Calculated properties

Calculations on MnFe4Co2Pd (No. 123) with HSE06 yield a N(E) within ~0.4 eV of E_F of 0.436 states/eV per atom, a near-E_F spin polarization of -39.99 % and a largest on-site spin moment of 3.711 μ_B. With r2SCAN, we obtain for In2Pt (No. 140) a formation energy per atom of -0.47 eV/atom.